Ta8CN7 (space group Pm, #6), -3% uniaxial deformation along [100] / r2SCAN / mean density of states in a window of roughly ±0.4 eV centred on EF: 0.240 states/eV per atom / strain energy per atom: 10.19 meV/atom / applied uniaxial stress (σ > 0 for tension): -7.958 GPa
HfTi2CN2 (space group P3m1, #156), +3% uniaxial deformation along [0001], cell otherwise fixed / rSCAN / mean density of states in a window of roughly ±0.4 eV centred on EF: 0.348 states/eV per atom
PbBiP12 (space group P-1, #2) / PBE / mean density of states in a window of roughly ±0.4 eV centred on EF: 0.363 states/eV per atom
Al10WNb (space group P312, #149), ε_biax = -0.75% in the (0001) plane / WC (remark: doubtful) / mean density of states in a window of roughly ±0.4 eV centred on EF: 0.306 states/eV per atom
V3Ta3B8 (space group Cm, #8), -3.6% biaxial strain parallel to (001), zero out-of-plane strain / r2SCAN / mean density of states in a window of roughly ±0.4 eV centred on EF: 0.307 states/eV per atom / strain energy per atom: 63.37 meV/atom / average in-plane normal stress (+ tensile, − compressive): -32.12 GPa
β-LiPb (space group Pm-3m) / PBEsol (remark: doubtful: the k-mesh, or the interpolation on it, may be too coarse) / mean density of states in a window of roughly ±0.4 eV centred on EF: 0.390 states/eV per atom
NbW3S7Se (space group Cm), +2% uniaxial strain along [100] / GFN1-xTB (tight binding) / mean density of states in a window of roughly ±0.4 eV centred on EF: 0.326 states/eV per atom / strain energy per atom: 1.099 meV/atom / applied uniaxial stress (σ > 0 for tension): 0.939 GPa
HfTi5N6 (space group P-31m) / LDA / mean density of states in a window of roughly ±0.4 eV centred on EF: 0.485 states/eV per atom
Si6C5Ge (space group P3m1, #156), pressure: 4.5 GPa / PBEsol / mean density of states in a window of roughly ±0.4 eV centred on EF: 0.153 states/eV per atom
In5CuSe8 (space group F-43m, #216) / TPSS / mean density of states in a window of roughly ±0.4 eV centred on EF: 0.271 states/eV per atom
ReMoSe4 (space group P21/m, #11) / r²SCAN+rVV10 / mean density of states in a window of roughly ±0.4 eV centred on EF: 0.301 states/eV per atom
CrN (space group I4/mmm, #139), ε_biax = +2.4% in the (001) plane / PW91 (remark: doubtful) / mean density of states in a window of roughly ±0.4 eV centred on EF: 0.520 states/eV per atom
Sn2Ga (space group P2, #3) / r2SCAN (remark: doubtful) / mean density of states in a window of roughly ±0.4 eV centred on EF: 0.420 states/eV per atom
Ru5Si3 (space group Pbam, #55), +2.4% uniaxial deformation along [001], cell otherwise fixed / LDA (remark: doubtful) / mean density of states in a window of roughly ±0.4 eV centred on EF: 0.733 states/eV per atom
NbW2MoS8 (space group P3m1) / rev-vdW-DF2 / mean density of states in a window of roughly ±0.4 eV centred on EF: 0.206 states/eV per atom
Ta6C5 (space group C2/m), on the lattice of W6C5 / PBEsol / mean density of states in a window of roughly ±0.4 eV centred on EF: 0.284 states/eV per atom